First-principles data

## HfTiN (hafnium titanium nitride) in Cmmm, #65, (010) surface, 11.2 Å film
PBE results
calculated band gap: 0.00 eV

## HfZrGe2O8 in I-4m2, Al substituting for Ge (site 1 of 2), 1 in 6
PBEsol results
maximum local spin moment: 0.117 μB